Calculated properties

According to r2SCAN, hcp Ru (10-11)[1-210] symmetric tilt grain boundary containing Ti (one segregated atom for every 0.66 nm² of boundary) (remark: not checked against measurements) has a solute energy at the fracture surface, left in place after cleavage, relative to substitutional solution in bulk Ru (negative = segregates) of -0.21 eV.

According to r2SCAN, Al segregant at the Ti-terminated Ru(0001)/TiN(111) coincidence interface (interfacial solute density of one atom per 1.01 nm², 16:13 surface cells in coincidence at 13.9°, TiN side strained by 0.3% and 0.3%) (remark: not checked against measurements; an idealized interface, with no sites tried inside the TiN; the conductor would break within itself first) has a free-surface segregation energy of a solute from a substitutional site in bulk Ru to the Ru fracture surface (negative if bound) of -1.03 eV.